amorphous InGaZnO4 (cooled at 3 K/ps), Ga atom (neighbours O at 1.82, 1.86, 1.87 and 1.90 Å; nearest metal Zn at 2.98 Å; 4.54 Å from the defect) at an O vacancy (charge +1; the missing O was bonded to 1 Ga and 2 Zn; nearest metals Ga at 1.8 Å, Zn at 2.1 Å, Zn at 2.1 Å, Zn at 3.2 Å and Zn at 3.5 Å)
functional: LAK on r2SCAN geometries
remark: a learned potential made the glass; this form is never the stable one in HSE06
net s spin on the atom (in its PAW sphere): 0.004 electrons
net p spin on the atom (in its PAW sphere): 0.003 electrons
net d spin on the atom (in its PAW sphere): 0.001 electrons